First-principles data

A (010) thin film of NiYb (~10 Å thick, outermost Ni replaced by Ag) was studied in r²SCAN, where its work function Φ equals 3.4 eV. Within r2SCAN+SOC, the (10$\bar{1}$0) surface plane of Sc$_{3}$Pt$_{3}$CuGe$_{2}$ [P$\bar{6}$2m, #189] (thickness t = 22.7 Å) is found to have a work function Φ of 3.9 eV.